rev-vdW-DF2 gives cyclo[C(O)CCH₂CHCCCH₂CH₂]* + O* → cyclo[C(O)CCHCHCCCH₂CH₂]* + OH* on Ir(100) (remark: not checked against measurements) an energy change of the surface reaction, each species adsorbed on its own of -0.14 eV.